## Ti2NbCo in P4/mmm, (110) surface, 6.4 Å film
DFT (LDA) results
work function: 3.77 eV

## Mg3Sc4Ru in P4/mmm
PET-OMat-S (machine-learned potential) results
mean atomic volume: 22.0 Å3/atom

## Sr3Sn2O7 in Cmcm
DFT-HSE06 results
calculated maximum gap around the Fermi energy: 4.142 eV
calculated highest occupied to lowest unoccupied eigenvalue gap: 4.142 eV

## NbIr2Cu (1 0 0) surface in I4/mmm, 3.9 Å film
DFT-HSE06 results
work function: 4.98 eV

## Mn2AlGaGe2 in Imma
DFT-r2SCAN results
average distance between Al and its 9 nearest neighbours: 2.668 Å

## Ta2VMo3 (1 1 0) surface in P4/mmm, 8.9 Å film
DFT-PBEsol results
electronic density of states near the Fermi level (within about 0.2 eV): 0.898 states/eV per atom

## CaV4O10 in Pm
HISS results
max. atomic spin moment ms: 0.780 μB

## Y2FeGa6, (111) surface slab, about 15 Å thick (on the ordered crystal's own axes), with Zn for the outermost Ga
DFT-PBEsol results
work function: 3.69 eV

## In5N4P (11-20) surface in R3m, 5.4 Å film
DFT-HSE06 results
E_vac − E_CBM: 4.37 eV

## Heusler NbCo2Al, Pb_Co, 1 in 16
SevenNet-0 (machine-learned potential) results
ΔE_sub: 2.57 eV

## Ti3TaNb2Ru6 in P-3m1
DFT-PBEsol results
lowest optical phonon frequency at Γ (imaginary shown as negative): 74.58 cm⁻¹

## Hf2RhAl3 in R-3m, Fe substituting for Rh, 1 in 4
WC results
electronic density of states near the Fermi level (within about 0.4 eV): 0.801 states/eV per atom
spin polarization P close to the Fermi level: -3.07 %
net μ_spin per cell: 1.177 μB
max. atomic spin moment ms: 1.638 μB